NbRuCoAl9 (R3, #146)
functional: PET-OMat-S (machine-learned potential)
lowest zone-center optical phonon frequency (negative if imaginary): 123.3 cm-1

NbTa2Fe3 (P4/mmm, #123)
functional: PBEsol+DMFT
largest persistent d-electron local moment in the paramagnet: 0.965 μB
largest instantaneous d-shell moment m_inst: 1.913 μB
quasiparticle mass enhancement factor m*/m_b: 2.414

NaSnCl3 (Cm, #8)
functional: WC
electron effective mass: 0.76 m0

SrPtGa (P213, #198)
functional: vdW-DF-cx
DOS within ~0.4 eV of E_F: 0.491 states/eV per atom